| Crystal | Space group | System | Method | Remark | Result |
|---|---|---|---|---|---|
| LN-type ZnTiO3 | - | [0001]–[1-100] shear strain: +1.5% | rigid-ion Morse (force field) | - | strain energy 0.674 meV/atom; shearing stress (τ) 1.422 GPa |
| Zr5WZn2 | I4/mmm, tetragonal | under biaxial strain of -3% in the (110) plane | CHGNet 0.3.0 (machine-learned potential) | - | strain energy 6.380 meV/atom; direction-averaged in-plane stress σip (positive for tension) -1.500 GPa |
| C2H6Zn | P21/c, monoclinic | at 2 gigapascals | HSE06+BSE | - | binding energy Eb of the lowest-energy direct exciton 0.978 eV; energy of the first bright exciton 4.692 eV; index of refraction n at a wavelength of 589 nm accounting for electron-hole attraction 1.942 |
| HfZrTi2V2Ru2 | P-4m2, tetragonal | - | r2SCAN+D3(BJ) | - | density of states N(E) averaged over approximately EF ± 0.4 eV 0.663 states/eV per atom; largest on-site spin moment 2.278 Bohr magnetons |
| NaClF | I4/mmm, tetragonal | under biaxial strain of -0.8% in the (110) plane | mBEEF | - | average electron effective mass 1.16 m_0 |
| PdNi2Cd | P4/mmm, tetragonal | - | PET-OMat-S (machine-learned potential) | without LO-TO splitting | top zone-centre optical mode 226 cm-1 |
| Hf3Ni3Ge2Si | P-62m, hexagonal | keeping the Hf3Ti3Ge2Si lattice | DFT-r2SCAN | - | calculated bandgap energy 0.00 eV |
| WRh2Ga | I4/mmm, tetragonal | - | TASK | - | density of states N(E) averaged over approximately EF ± 0.2 eV 0.618 states/eV per atom; mean Fermi speed 3.817 10⁵ m/s |
| In4AlN3As2 | Cm, monoclinic | +2% strain applied along the [010] axis | DFT-HSE06 | - | density of states N(E) averaged over approximately EF ± 0.2 eV 0.037 states/eV per atom; strain energy 2.590 meV/atom; axial stress under uniaxial loading (tensile positive) 2.332 GPa |
| Fe2Co5Ni | I4/mmm, tetragonal | -1% strain applied along the [001] axis | DFT-r2SCAN | - | density of states N(E) averaged over approximately EF ± 0.2 eV 0.569 states/eV per atom; spin polarisation in the vicinity of the Fermi level -58.07 %; largest on-site spin moment 2.950 Bohr magnetons; M_orb for the most magnetic atomic species 0.052 Bohr magnetons; strain energy 0.403 meV/atom; axial stress under uniaxial loading (tensile positive) -1.112 GPa |
| LaPd2 | Fd-3m, cubic | - | DFT-PBEsol | doubtful: two programs disagree under PBEsol | atomic volume 19.4 Å³/atom |
| Ti2V2Cu3 | P3m1 | - | r2SCAN+SOC | doubtful: it includes the strain energy of another functional's geometry | formation enthalpy 0.02 eV atom⁻¹ |
| GdInS2 | R-3m, rhombohedral | - | DFT-PBEsol | - | theoretical density 5.584 g cm⁻³; ⟨dNN⟩ 2.846 Å; unit-cell parameter a 3.961 Å; lattice parameter c 22.07 Å; ⟨d⟩ from the In site to its 6 NNs 3.144 Å |
| Ag6BiAsO8 | R3, rhombohedral | - | DFT-PBEsol | doubtful: it relaxed to a cell whose proportions differ from the given one's by over 8% | density of states N(E) averaged over approximately EF ± 0.4 eV 0.509 states/eV per atom |
| Cu2CdSnSe4 | Pmm2, orthorhombic | [001]–[010] shear strain: +3% | DFT-r2SCAN | - | ⟨dNN⟩ 2.453 Å; shortest bond length from Se to its first coordination sphere 2.390 Å; distance from Se to its farthest first-shell neighbor 2.722 Å |
| SbAl4N2As3 | I-4m2, tetragonal | - | PET-MAD-S 1.6 (machine-learned potential) | - | formation enthalpy -0.44 eV atom⁻¹ |
| CoNi3Sn2 | P-3m1 | -2.4% biaxial strain in the (0001) plane | DFT-PBEsol | - | density of states N(E) averaged over approximately EF ± 0.2 eV 0.640 states/eV per atom; strain energy 20.79 meV/atom; direction-averaged in-plane stress σip (positive for tension) -10.68 GPa |
| Pt6GaSn | Fm-3m | at 12 GPa | DFT-r2SCAN | - | atomic volume 15.0 Å³/atom |
| TiCoGe | P63mc, hexagonal | - | MACE-MPA-0 (machine-learned potential) | - | softest optical mode frequency at q = 0 (negative if unstable) 128.3 cm-1 |
| V2Pt2S6TeSe | P1, triclinic | - | rVV10 | - | atomic volume 20.3 Å³/atom |
| AgPS3 | Immm, orthorhombic | - | PET-OMat-S (machine-learned potential) | without LO-TO splitting | top zone-centre optical mode 613 cm-1 |
| stannite Cu2CdSiTe4 | I-42m, tetragonal | under biaxial strain of +2.4% in the (110) plane | DFT-r2SCAN | - | hole effective mass mh* harmonically averaged over directions 0.194 m_0; strain energy 9.486 meV/atom; direction-averaged in-plane stress σip (positive for tension) 2.258 GPa |
| YCoZn4 | F-43m, cubic | at 10 gigapascals | DFT-r2SCAN | - | unit-cell parameter a 6.964 Å; theoretical density 8.050 g cm⁻³; ⟨dNN⟩ 2.586 Å; shortest bond length from Co to its first coordination sphere 2.884 Å; distance from Co to its farthest first-shell neighbor 3.016 Å; relative volume variation -7.432 % |
| Sn2NbPbO6 | P4mm, tetragonal | - | DFT-r2SCAN | - | theoretical density 7.207 g cm⁻³; ⟨dNN⟩ 2.080 Å; unit-cell parameter a 4.021 Å; lattice parameter c 9.027 Å; ⟨d⟩ from the Nb site to its 5 NNs 1.995 Å |